Calculated properties

bare Cu(111) versus hydroxylated monoclinic ZrO2(-111), with 4.5 bridging OH per nm², initial uptake of Hf(NO3)4 with no inhibitor, precursor at 10 Pa by transition-state theory on r²SCAN+rVV10 (no better than guessing on published processes) (remark: this method missed its lab check on sticking probabilities; first steps on ideal surfaces, not a film's selectivity; this approach missed its lab check on selectivity; uptake on Cu(111) may be too high; uptake on ZrO2 may be too high) → base-10 logarithm of the uptake rate on Cu(111) relative to ZrO2 at 150 °C 0.0, base-10 logarithm of the uptake rate on Cu(111) relative to ZrO2 at 250 °C 0.0, base-10 logarithm of the uptake rate on Cu(111) relative to ZrO2 at 350 °C 0.0